Computed values

ZrCoGa intermetallic (space group P-62m, #189), (10-10) surface plane, film thickness 13.9 Å
functional: GGA-PBEsol
surface energy σ: 2.1 J/m^2

barium palladium germanide (BaPd2Ge) (space group P6_3/mmc, #194), (11-20) surface plane, film thickness 8.8 Å
functional: PET-OMat-S (machine-learned potential)
surface energy σ: 0.7 J/m^2